* clean Cu(111), I atom (bonded to C, and to 2 Cu of the surface) of intact adsorbed EtI, coverage 1.14 per nm²: RPBE ΔSCF on r²SCAN+rVV10 geometries (remark: not checked against measurements) core-level I 3d5/2 binding-energy shift (relative to I bonded to C in gaseous EtI, after adding the adsorbate-free surface's work function) -1.29 eV
* hydroxylated rutile SnO2(110), with 4.7 terminal OH and 4.7 bridging OH per nm², reaction OH* + BuSH → SBu* + H2O (BuSH = butanethiol), 1.29 nm² cell: r²SCAN+rVV10 (remark: sensitive to the slab's thickness) Bader partial charge on the reacting Sn atom in the transition-state structure 2.46 e, Bader partial charge on the reacting O atom in the transition-state structure -1.27 e, Bader partial charge on the reacting S atom in the transition-state structure -0.51 e, Bader partial charge on the reacting H atom in the transition-state structure 0.58 e
* amorphous mixed oxide of indium, gallium and zinc in the atomic proportions 2:2:1, In atom (bonded to 5 O; to 6 O without the defect; 3.70 Å from the defect) at interstitial H (charge +1; as a hydroxyl; nearest metals Ga at 2.4 Å, In at 2.5 Å, Ga at 2.7 Å, Ga at 2.8 Å and In at 3.2 Å): r2SCAN meta-GGA (remark: such values missed their lab check, which had only other elements; a learned potential made the glass) ¹¹⁵In quadrupolar coupling constant C_Q -216 MHz, electric field gradient asymmetry parameter 0.36
* gas-phase reaction Mo(NEtMe)5 → Mo(NEtMe)4 + NEtMe: a collision-limit estimate on PBE0-D3(BJ) (remark: not checked against measurements) log10 k∞ (s⁻¹), upper bound, 200 °C 8.1, log10 k∞ (s⁻¹), upper bound, 300 °C 10.2, log10 k∞ (s⁻¹), upper bound, 400 °C 11.6
* P21/c Hf₀.₅Zr₀.₅O₂ with 6.25% of the cations replaced by Gd and 6.25% by Ta, stress-free, one quasi-random Hf14Zr14Gd2Ta2O64 cell: DFT-LDA (remark: not checked against measurements) shortest pseudocubic lattice parameter 5.080 angstrom, pseudocubic lattice parameter bpc, with apc ≤ bpc ≤ cpc 5.175 angstrom, longest pseudocubic lattice parameter 5.235 angstrom
* the reaction Ti(N(CH3)2)4* → Ti(N(CH3)2)3* + N(CH3)2* on Al-terminated γ-TiAl(110): harmonic transition-state theory on RPBE//rev-vdW-DF2 (remark: the reactant is unbound in this method, so this means little) log10 of the rate constant of the forward reaction in s⁻¹ at 200 °C 8.9, log10 of the rate constant of the forward reaction in s⁻¹ at 300 °C 9.4, log10 of the rate constant of the forward reaction in s⁻¹ at 400 °C 9.8
* amorphous SiO2 between W(110) electrodes with 1.8 more O per nm², mean line of the regular Si atoms 3 to 5.5 Å from the metal in the amorphous SiO2 in a stack: r²SCAN ΔSCF (remark: one small model of the interface; the stack has a lower, rebuilt form; the oxide's binding energies are probably too high) Si 2p XPS peak position in binding energy (EF = 0, calibrated to one measured peak) 103.34 eV
* the aqueous cleavage of the Ga-As bond of Ga(OH)2(H2O)-AsH2 (a cluster model of GaAs) by water (helped by NH3), 3 further explicit waters, etchant at 1 mol/L, hydrolysis: PBE0-D3(BJ)/SMD//B3LYP-D4 (remark: this method missed its lab check; the change with temperature is unreliable; the metal has fewer neighbors than in many solids, so may react far more easily than its film; the metal may hold too few waters; ωB97M-V's barriers on metals are below measured ones) log10 of the Eyring rate constant per bond (s⁻¹) at 80 °C and 1 M etchant 0.4
* reaction W(CH3C(CH2)(CH3)N)((CH3)3CN)(N(CH3)2)2* → W((CH3)3CN)(N(CH3)2)2* + CH3C(CH2)(CH3)N* on W(110): RPBE//rev-vdW-DF2 (remark: no saddle, as the path falls straight to the products) energy of the highest point on the proposed path relative to the adsorbed reactant 0.25 eV
* free-standing (001) slab of monoclinic (P21/c) HfO₂ with 6 cation layers, 2×1 cell, bare: r²SCAN+rVV10 (remark: not checked against measurements; the k-mesh can miss a band edge) ionization energy averaged over both surfaces 7.40 eV, EA (average of both surfaces) 3.22 eV, calculated Eg (counting any surface states) 4.18 eV
* InGaZnO₄ in the amorphous state, O atom (bonded to 1 In and 2 Zn; 3.42 Å from the defect) at an O vacancy (charge 0; the missing O was bonded to 1 In, 1 Ga and 2 Zn; nearest metals Ga at 1.5 Å, Zn at 1.7 Å, In at 2.3 Å, Zn at 2.6 Å and Zn at 3.3 Å): r2SCAN meta-GGA (remark: not checked against measurements; a learned potential made the glass; with the core hole its sign may differ) O 1s binding energy shift without final-state effects, relative to the O average in the defect-free film -0.42 eV, O 1s binding energy shift without final-state effects, relative to the same atom in the absence of the defect -0.10 eV
* S substituting for Ru at the Σ3 (111)[11̄0] symmetric tilt grain boundary in CsCl-type RuAl, 3.24 solute atoms per nm²: LAK + Landauer transport (remark: the same calculation in r2SCAN missed its lab check on pure metals' clean boundaries; may not be converged) additional specific resistance due to the solute 0.85 fΩ m², RA product 2.37 fΩ m², average probability of electron reflection 76.7 %, ballistic Landauer conductance per unit area 0.3232 ×10¹⁵ S/m²